## threefold-coordinated oxygen vacancy adjacent to Nb and La in polar HfO2 at Δμ(O) = −2 eV
VASP (PBEsol, Makov-Payne) results
thermal ionisation energy of the first trapped electron: 2.36 eV
relaxation energy (1st e⁻): 0.794 eV
effective Hubbard U of the defect: 0.794 eV
BE: 0.400 eV